Calculated properties

Task: estimate the MACE-MPA-0 (machine-learned potential) result for TiVSi in P4/nmm (-2% uniaxial strain along [100]).
Answer: volume 14.3 Å³ per atom